First-principles data

| Compound | Case | Theory | Smallest Ta bond length, most stable domain-wall configuration [Å] | Bader charge of Ta at its most stable site at the domain wall [e] | Shortest bond length of Ta in the energetically favoured domain [Å] | Bader charge of Ta in its preferred domain [e] |
|---|---|---|---|---|---|---|
| substitutional Ta atom occupying the Nb site at the (11-20) wall between 180° domains in R3c LiNbO3 | the Y wall, charge 0, defect at (0.5, 0.5, 0.5) of the non-polar parent's rhombohedral cell, one defect per 82 Å² of wall | r²SCAN+rVV10 | 1.90 | 3.04 | 1.89 | 3.02 |
| Ta replacing Ga at the 180° (21-30) DW in wurtzite-phase GaN | an IDB* with a kink every 2½ cells, whose step moves those kinks, charge +2, one defect per 87 Å² of wall | r²SCAN+rVV10 | 1.93 | 2.53 | 1.94 | 2.53 |
| Ta in place of Hf at the 180° domain wall on (100) in polar orthorhombic (Pca21) HfO2 | with the tetragonal pattern kept and the polar layers in register, charge +1, defect at (0, 0, 0) of the non-polar parent's cell, one defect per 51 Å² of wall | r²SCAN+rVV10 | 1.92 | 3.04 | 1.92 | 3.05 |
| Ta_Hf at the 180° domain wall on (100) in polar orthorhombic Hf0.5Zr0.5O2 (space group Pca2_1) | with the tetragonal pattern reversed and the polar layers in register, cations ordered in planes that alternate along c, charge +1, defect at (0, 0, 0) of the non-polar parent's cell, one defect per 51 Å² of wall | r²SCAN+rVV10 | 1.90 | 3.04 | 1.92 | 3.04 |